DFT (r2SCAN) run on NaAlO2(110) surface (Pna21) finished: ionization potential = 3.97 eV
DFT (r2SCAN) run on Cs2HfTe3(100) surface (Cmcm) finished: ionization potential = 3.63 eV
r2SCAN+rVV10 run on BaIn2Te4 (Cccm), (011) surface finished: ionization potential = 5.75 eV
r2SCAN+rVV10 run on SiAsSe(001) surface (Pnna) finished: ionization potential = 5.90 eV
DFT (r2SCAN) run on ZrSiO4(100) surface (I41/amd) finished: ionization potential = 7.73 eV
r2SCAN+rVV10 run on CaGa2S4(011) surface (Cccm) finished: ionization potential = 6.79 eV
DFT (r2SCAN) run on GaAlN2 (Pna21), (120) surface finished: ionization potential = 5.82 eV
DFT (r2SCAN) run on 2H delafossite CuAlO2(10-10) surface finished: ionization potential = 4.82 eV
r2SCAN+U run on Cu2ZnO4(001) surface (I41/amd) finished: ionization potential = 6.93 eV
r2SCAN+D4 run on HgP4 (P-3m1), (0001) surface finished: ionization potential = 5.27 eV
r2SCAN+U run on mullite-type Bi2Fe4O9(010) surface finished: ionization potential = 5.50 eV
DFT (r2SCAN) run on Al5O6(BO3) (Cmc21), (010) surface finished: ionization potential = 7.48 eV